DFT results

ScOF (P21/c) by r2SCAN meta-GGA => shear modulus 31.9 GPa, Young's modulus 82.5 GPa, Poisson ratio 0.29, density 3.60 g/cm³, hydrostatic bulk modulus 27.5 GPa, universal anisotropy index 19